Calculated properties

1. thallium(I) periodate (#88), neutral vacancy on the Tl sublattice, 24-atom cell, chemical potentials of the pure elements: LDA (remark: doubtful: it includes the strain energy of another functional's geometry) defect formation enthalpy ΔHf 3.5 eV